Simulation summary

compound	space group	system	functional	remark	result
gaseous SiFBr3	-	name: tribromofluorosilane	binary-encounter-Bethe (BEB) theory on Hartree-Fock orbitals with an ωB97M-V threshold	not checked against measurements	total electron-impact ionization cross section at 100 eV 13.4 Å²; total electron-impact ionization cross section at 200 eV 10.4 Å²; total electron-impact ionization cross section at 500 eV 6.00 Å²; total electron-impact ionization cross section at 1000 eV 3.61 Å²
α-cristobalite SiO2(101) surface with 4.9 single silanol groups per nm²	-	Y atom (bonded to 15 C, and to O of the surface) of intact adsorbed Y(MeCp)3, surface concentration Γ = 0.61 nm⁻²	r2SCAN+rVV10	-	shortest Y–C bond 2.65 angstrom; longest Y–C bond length 2.79 angstrom; distance from adsorbate Y to the bonded surface O atom 2.47 angstrom; vertical position with respect to the top non-H surface atom prior to adsorption 2.4 angstrom
HfZrO4	P-1	Ta on Zr's site, an ordered alloy	HSE06	-	Ta–O nearest-neighbour bond length for charge +1 1.95 angstrom; magnitude of the Ta displacement from its lattice site for defect charge +1 0.02 angstrom; Ta–O nearest-neighbour bond length for charge 0 2.02 angstrom; magnitude of the Ta displacement from its lattice site for defect charge 0 0.03 angstrom; Ta–O nearest-neighbour bond length for charge -1 2.10 angstrom; magnitude of the Ta displacement from its lattice site for defect charge -1 0.07 angstrom
W(110) (clean surface)	-	reaction Mo(cht)(CO)3 → C10H7MoO3* + H* (by C-H scission; Mo(cht)(CO)3 = tricarbonyl(cycloheptatriene)molybdenum) at a full inhibitor layer of 3-hexyne (bound by hexyne → C6H9* + ½ H2; 3.4 per nm²), less one molecule per cell,, 1.48 nm² surface unit cell, gas-phase pressure of 10 Pa	transition-state theory on optB88-vdW//r2SCAN+rVV10	not checked against measurements; from a constrained structure, not a true saddle; other bonds change too; the top may be a constrained point on the way into the layer; with estimated vibrations	log10 k_fwd (k_fwd in s⁻¹, adsorbed reactant) at 250 °C -2.7